Computed values

With r2SCAN meta-GGA, we obtain for In₃GaSeS₃ in Pm a lattice parameter along the a axis of 4.816 Å, a lattice constant b of 3.916 Å and a lattice constant c of 10.49 Å.
With r2SCAN meta-GGA, we obtain for a vanadium-on-Nb substitution in A15 Nb₃Au (1 in every 24 substituted) a lattice parameter along the a axis of 5.207 Å, an average distance from the dopant site to its 14 nearest neighbors of 3.007 Å and a relative change in volume per atom of -0.554 %.